DFT results

Calculations on polar orthorhombic HfO₂ (space group 29) with cation-site Sc at 6.25% and compensating O vacancies on 1.56% of the O sublattice ((111) film, +2% biaxial strain, Hf₃₀Sc₂O₆₃ SQS cell, homogeneous polarization switching via the tetragonal phase) with DFT-LDA (remark: the same calculation in r2SCAN+rVV10 missed its lab check; real films switch at far lower fields) yield a homogeneous-switching coercive field from the path's steepest slope, forward of 10.7 MV/cm and a theoretical intrinsic coercivity from the steepest slope of the polarization-reversal path, backward of 13.0 MV/cm. With r²SCAN+rVV10, we obtain for the reaction La(dmae)2* + F* + Hdmae(g) → La(dmae)3* + HF(g) (dmae = 2-dimethylaminoethoxide) at a top La atom (originally bonded to 9 F) on LaF3(0001) (1.33 nm² cell) (remark: not checked against measurements; a state may be metastable; crowded by its periodic images) a ligand uptake energy (negative = exothermic) of 0.29 eV.